DFT results

Within r²SCAN, a pair of substitutional Al and Ru atoms on the Cu sublattice of cubic Cu [Fm-3m, cubic] (108-site cell, d_pair = 2.52 Å, site-to-site distance 2.53 Å, 4 host neighbors in common) (remark: this method missed its lab check on indium's pairs in Cu and Ag) is found to have a pair binding energy (positive when binding is favorable) of 0.263 eV.